Calculated properties

At the PBE+D3 level, rock-salt SrO in Fm-3m shows a TO phonon at Γ of 205 cm⁻¹. In experiments on it, the zone-centre TO phonon is 231 cm⁻¹.